First-principles data

compound	case	theory	remark	mean length of the bonds involved in the stretch [angstrom]
hydroxylated (101) face of α-cristobalite SiO<sub>2</sub> with 4.9 OH nm⁻² present as single silanols	band of the O-H stretch of weakly hydrogen-bonded OH bonded to Si (one mode per cell) at the reacting site after the step O-Ru(C5H5)(CO)2* + H2O → O-Ru(OH)(CO)2* + CpH (earlier: RuCpEt(CO)2 binds at O-H and loses Et as C2H6), simulation cell of 1.6 nm²	GGA-PBEsol	the product may have lower forms	0.983